DFT results

Experiment gives Cu2ZnSnS4 (I-4) at ambient pressure a refractive index of 2.812 (at 619.9 nm, 300 K, spectroscopic ellipsometry). We ran GAM on wurtzstannite copper zinc tin sulphide (under 12 GPa pressure) and found that its lowest photon energy hν with α ≥ 10 μm⁻¹ is 2.411 eV, its reflectance (589 nm) is 24.49 %, its refractive index n (λ = 589 nm) is 2.925, its absorption index k at 589 nm is 0.300, its refractive index n (λ = 193 nm) is 2.537 and its absorption index k at 193 nm is 1.658.

When orthorhombic LaLuTa2N4O2 (space group Fmm2, No. 42) is calculated with HSE, the lowest photon energy hν with α ≥ 10 μm⁻¹ is 2.500 eV, the reflectance (589 nm) is 28.59 %, the refractive index n (λ = 589 nm) is 3.299, the absorption index k at 589 nm is 0.004, the refractive index n (λ = 193 nm) is 2.129 and the absorption index k at 193 nm is 1.488.

We ran HSE on tetragonal ordered Cs0.5K0.5CaSb (space group P4mm, No. 99) (in the CsKCa2Bi2 lattice) and found that its lowest photon energy hν with α ≥ 10 μm⁻¹ is 2.585 eV, its reflectance (589 nm) is 24.54 %, its refractive index n (λ = 589 nm) is 2.963, its absorption index k at 589 nm is 0.037, its refractive index n (λ = 193 nm) is 0.870 and its absorption index k at 193 nm is 1.062.

When tetragonal BeCu2GeS4 (space group I-4, No. 82) (under biaxial strain of -1.5% in the (001) plane, other dimensions fixed) is calculated with HSE, the lowest photon energy hν with α ≥ 10 μm⁻¹ is 3.216 eV, the reflectance (589 nm) is 20.52 %, the refractive index n (λ = 589 nm) is 2.656, the absorption index k at 589 nm is 0.000, the refractive index n (λ = 193 nm) is 2.874 and the absorption index k at 193 nm is 1.209.

When Cd4ZnO5 (space group R3m) (at 4 GPa) is calculated with HSE (remark: doubtful: the result may have an error that comes from the set-up or the analysis), the lowest photon energy hν with α ≥ 10 μm⁻¹ is 1.534 eV.

When monoclinic CuBSSe (space group Cc, No. 9) (+1.6% biaxial strain parallel to (100)) is calculated with r²SCAN, the lowest photon energy hν with α ≥ 10 μm⁻¹ is 2.898 eV, the reflectance (589 nm) is 27.89 %, the refractive index n (λ = 589 nm) is 3.238, the absorption index k at 589 nm is 0.003, the refractive index n (λ = 193 nm) is 2.713 and the absorption index k at 193 nm is 1.539.

Experimentally, unstrained ZnO (zincite, P63mc) has a refractive index of 2. When trigonal zinc monoxide (space group P3m1, No. 156) (+2.4% uniaxial deformation along [11-20], cell otherwise fixed) is calculated with DD-RSH-CAM, the lowest photon energy hν with α ≥ 10 μm⁻¹ is 3.308 eV, the reflectance (589 nm) is 9.979 %, the refractive index n (λ = 589 nm) is 1.923, the absorption index k at 589 nm is 0.000, the refractive index n (λ = 193 nm) is 1.853 and the absorption index k at 193 nm is 0.340.

When ilmenite zinc tin trioxide (under +2.25% shear between [11-20] and [0001]) is calculated with GGA-PBEsol, the lowest photon energy hν with α ≥ 10 μm⁻¹ is 3.260 eV, the reflectance (589 nm) is 16.56 %, the refractive index n (λ = 589 nm) is 2.368, the absorption index k at 589 nm is 0.098, the refractive index n (λ = 193 nm) is 2.284 and the absorption index k at 193 nm is 0.648.

When Mg2SnO4 (space group C2/m) is calculated with HSE, the lowest photon energy hν with α ≥ 10 μm⁻¹ is 5.360 eV, the reflectance (589 nm) is 7.857 %, the refractive index n (λ = 589 nm) is 1.779, the absorption index k at 589 nm is 0.000, the refractive index n (λ = 193 nm) is 2.015 and the absorption index k at 193 nm is 0.286.

We ran GAM on tetragonal Li2SrGeSe4 (space group I-42m, No. 121) (under 1.5 GPa pressure) and found that its lowest photon energy hν with α ≥ 10 μm⁻¹ is 3.037 eV, its reflectance (589 nm) is 22.04 %, its refractive index n (λ = 589 nm) is 2.770, its absorption index k at 589 nm is 0.011, its refractive index n (λ = 193 nm) is 2.007 and its absorption index k at 193 nm is 1.999.

When tetragonal gallium orthovanadate (space group I41/amd, No. 141) is calculated with MS-PBEl, the lowest photon energy hν with α ≥ 10 μm⁻¹ is 3.727 eV, the reflectance (589 nm) is 16.70 %, the refractive index n (λ = 589 nm) is 2.382, the absorption index k at 589 nm is 0.000, the refractive index n (λ = 193 nm) is 1.503 and the absorption index k at 193 nm is 1.187.

When orthorhombic La3FeO6 (space group Cmc21, No. 36) is calculated with HSE, the lowest photon energy hν with α ≥ 10 μm⁻¹ is 5.319 eV, the reflectance (589 nm) is 10.76 %, the refractive index n (λ = 589 nm) is 1.976, the absorption index k at 589 nm is 0.000, the refractive index n (λ = 193 nm) is 2.304 and the absorption index k at 193 nm is 0.425.